{"compound": "bare Al(111)", "system": "ordered monolayer of the thiol C12H23F3S (R-SH → RS* + ½ H2, R = 12,12,12-trifluorododecyl), 4.15 molecules per nm², 2 per cell", "method": "rev-vdW-DF2", "number of gauche torsions along the tails, Ng [per cell]": 0, "average number of bonds to the surface [per molecule]": 2, "average distance from the adsorbate's S to the surface Al atoms it is bonded to [Å]": 2.47}
{"compound": "Si(111), with one OH on each top Si atom", "system": "ordered monolayer of the silanetriol C8H20O3Si (O-H* + R-Si(OH)3 → O-Si(OH)2R* + H2O, R = octyl), coverage 3.91 molecules nm⁻², 2 per surface cell", "method": "rev-vdW-DF2", "remark": "the silanes aren't cross-linked", "number of gauche torsions along the tails, Ng [per cell]": 1, "average number of bonds to the surface [per molecule]": 1, "average distance from the adsorbate's Si to the surface O atoms it is bonded to [Å]": 1.67}
{"compound": "bare NiAl(110)", "system": "ordered monolayer of the thiol C11H24S (R-SH → RS* + ½ H2, R = undecyl), 3.46 molecules per nm², 2 per cell", "method": "rev-vdW-DF2", "number of gauche torsions along the tails, Ng [per cell]": 0, "average number of bonds to the surface [per molecule]": 2, "average distance from the adsorbate's S to the surface Ni atoms it is bonded to [Å]": 2.29, "average distance from the adsorbate's S to the surface Al atoms it is bonded to [Å]": 2.37}
{"compound": "bare WC(0001), ending in W", "system": "ordered monolayer of the thiol C10H5F17S (R-SH → RS* + ½ H2, R = 1H,1H,2H,2H-perfluorodecyl), coverage 2.28 molecules nm⁻², 1 per surface cell", "method": "rev-vdW-DF2", "number of gauche torsions along the tails, Ng [per cell]": 0, "average number of bonds to the surface [per molecule]": 3, "average distance from the adsorbate's S to the surface W atoms it is bonded to [Å]": 2.53}
{"compound": "clean RuAl(110)", "system": "ordered monolayer of the carboxylic acid C12H22O2 (R-COOH → RCOO* + ½ H2, R = undec-10-enyl), coverage 3.19 molecules nm⁻², 2 per surface cell", "method": "rev-vdW-DF2", "remark": "r2SCAN+rVV10's magnetism here may be an artefact", "number of gauche torsions along the tails, Ng [per cell]": 0, "average number of bonds to the surface [per molecule]": 2, "average distance from the adsorbate's O to the surface Ru atoms it is bonded to [Å]": 2.11}
{"compound": "adsorbate-free Ag(111) surface", "system": "ordered monolayer of the alcohol C12H26O (R-OH → RO* + ½ H2, R = dodecyl), coverage 5.56 molecules nm⁻², 2 per surface cell", "method": "rev-vdW-DF2", "number of gauche torsions along the tails, Ng [per cell]": 0, "average number of bonds to the surface [per molecule]": 3, "average distance from the adsorbate's O to the surface Ag atoms it is bonded to [Å]": 2.31}